First-principles data

Formula & Symmetry & System & Theory & Remark & Result & experiment \\
\hline
Ti3Mo3Ge2Si & P-62m, hexagonal & - & DFT (r2SCAN) & - & mean atomic volume 15 Å^3/atom & - \\
Ni2PdSn & Cmcm & - & DFT (r2SCAN) & - & electron-phonon coupling parameter 0.208; electronic MFP λe (T = 300 K) 11.88 nm & - \\
FePTe & P2_1/c, monoclinic & on the lattice of FeAsTe & PBEsol+DMFT & - & largest local d moment surviving at long times in the paramagnet 0.032 μ_B; highest instantaneous on-site magnetic moment of the d electrons 1.617 μ_B & - \\
In4NSbPAs & Cm & +1.5% uniaxial strain along [010] & DFT (r2SCAN) & - & total energy per atom referenced to zero strain 1.437 meV/atom; σ (uniaxial, tension positive) 1.201 GPa & - \\
TiAu2Cu & P4mm, tetragonal & - & DFT (PBEsol) & - & mean atomic volume 15 Å^3/atom & - \\
RbF2 & I4/mmm, tetragonal & - & DFT (r2SCAN) & doubtful: the average over energy may be far from the value at the Fermi level itself, and can even change the other way & mean density of states in a window of roughly ±0.4 eV centred on EF 0.868 states/eV per atom & - \\
BaAlF6 & Fm-3m, cubic & - & TPSS & - & mean atomic volume 21 Å^3/atom & - \\
TiW2O8 & P-3m1 & on the lattice of HfW2O8 & PET-OMat-S+D3(BJ) (machine-learned potential) & without LO-TO splitting & highest Γ-point phonon frequency 960 cm-1 & - \\
TiNiGa & I4mm & - & DFT (PBEsol) & - & wavenumber of the lowest-lying optical phonon at the Brillouin zone centre (negative if imaginary) 189.9 cm-1; phonon-limited basal-plane resistivity at room temperature 55.66 μΩ·cm; c-axis ρe-ph at room temperature 39.87 μΩ·cm; electron-phonon coupling parameter 0.693; electronic MFP λe (T = 300 K) 2.712 nm & - \\
CaCrO4 & I4_1/amd, tetragonal & at 2.5 GPa & DFT (PBEsol) & - & incompressibility 92 GPa & CaCrO4 (I41/amd) at ambient pressure: bulk modulus 103.7 GPa \\
antiferroelectric NaCN & Pmmn, orthorhombic & - & DFT (PBEsol) & - & static dielectric constant 6 & NaCN (Fm-3m): static permittivity 7.55 (293 K, at 100 kHz) \\
Ni2In2SnSb & P-4m2 & on the lattice of Au2In2SnSb & DFT (r2SCAN) & - & resistivity ρ at 300 K 56 μΩ·cm & - \\
half-Heusler VFeSb & - & at 2.5 GPa & MACE-MPA-0 (machine-learned potential) & - & mean atomic volume 16 Å^3/atom & - \\
MnFe3Au2C2 & Pm, monoclinic & - & r2SCAN+rVV10 & doubtful: it includes the strain energy of another functional's geometry & energy of mixing ΔE_mix (reference states: Mn2AuC and Fe2AuC, both in space group R-3m) 5.063 meV/atom & - \\
RbKAgTiOF5 & Imm2 & - & SCAN & - & calculated electronic band gap 3.0 eV & - \\
MgBeHg2S4 & I-42m & - & HISS & - & wavenumber of the lowest-lying optical phonon at the Brillouin zone centre (negative if imaginary) 45.79 cm-1 & - \\
Au2ZnGeTe4 & I-42m & - & MACE-MPA-0 (machine-learned potential) & - & mean atomic volume 31 Å^3/atom & - \\
BaSiO3 & R-3m, rhombohedral & - & r2SCAN+D4 & - & wavenumber of the lowest-lying optical phonon at the Brillouin zone centre (negative if imaginary) 112.8 cm-1; ε∞ (isotropic average) 3.668; zero-frequency electronic refractive index (directional average) 1.915; signed birefringence (nε − nω) -0.020 & BaSiO3 (P212121): refractive index 1.67 \\
CuI & P-3m1, trigonal & - & RS-DDH & - & calculated electronic band gap 3.3 eV & CuI (F-43m): band gap 2.9 eV (298 K, direct) \\
Cs2Na2HgAs2 & R-3m & - & DFT (PBEsol) & - & mean atomic volume 37 Å^3/atom & - \\
CsSnH2Br & Cm & - & DFT (PBEsol) & - & static dielectric constant 17 & - \\
MgLaY & I4mm, tetragonal & +3.38% shear strain between [110] and [001] & rVV10 & - & mean density of states in a window of roughly ±0.4 eV centred on EF 1.244 states/eV per atom & - \\
Ti2IrAl5 & C222, orthorhombic & - & HISS+SOC & - & mean density of states in a window of roughly ±0.2 eV centred on EF 0.342 states/eV per atom & - \\
CuBC4N4 & P-43m, cubic & - & DFT (r2SCAN) & - & wavenumber of the lowest-lying optical phonon at the Brillouin zone centre (negative if imaginary) 82.66 cm-1; ε∞ (isotropic average) 3.121; zero-frequency electronic refractive index (directional average) 1.766; signed birefringence (nε − nω) 0.000 & - \\